Computed values

* CuAl2 [I4/mcm], Ru at the Cu position (Ru_Cu): RPBE (remark: not checked against measurements) formation energy relative to that of Ru's most stable site (extreme Cu-rich limit, where a native defect costs no energy) 0.00 eV, formation energy relative to that of Ru's most stable site (extreme Al-rich limit, where a native defect costs no energy) 0.00 eV, formation energy relative to that of Ru's most stable site (chemical potentials midway between their two extremes) 0.00 eV